Simulation summary

Pd in place of one Si atom 4.1 Å below the Si-terminated NbSi2(10-12) surface by rev-vdW-DF2 → height of Pd relative to the top atomic plane of the clean surface -4.02 angstrom, deviation of the palladium atom from the regular lattice position 0.12 angstrom, Pd–Si nearest-neighbour distance 2.51 angstrom, Pd–Nb nearest-neighbour distance 2.72 angstrom, Bader charge on Pd -0.81 e, maximum relaxation distance of any host atom 0.25 angstrom
Pd_Ti defect at a depth of 1.3 Å in Si-terminated C49-TiSi2(021), cell axes a < c < b, Pd moves off the lattice site on relaxation by rev-vdW-DF2 (remark: the real surface would probably be partly covered by its own adatoms) → height of Pd relative to the top atomic plane of the clean surface -0.23 angstrom, deviation of the palladium atom from the regular lattice position 1.28 angstrom, Pd–Si nearest-neighbour distance 2.39 angstrom, Bader charge on Pd -0.63 e, maximum relaxation distance of any host atom 0.91 angstrom